Calculated properties

According to r2SCAN meta-GGA, MgZrO3 in R3c has a distance to the next valence band of 0.00 eV.
At the r2SCAN meta-GGA level, Ni5Pt6 in P2/m shows a nearest neighbours (Ni–Pt) of 2.58 Å.
According to r2SCAN meta-GGA, NiInZrSe3 in P2_1/m has an electrons per atom (filled shells, Se 4p) of 4.6 and a band centre from the Fermi level (filled shells, Se 4p) of -3.55 eV.
According to HSE06 hybrid DFT, C10H10N2S6 in P-1 has a calculated least direct gap of 1.34 eV and a calculated band gap with spin-orbit coupling of 1.29 eV.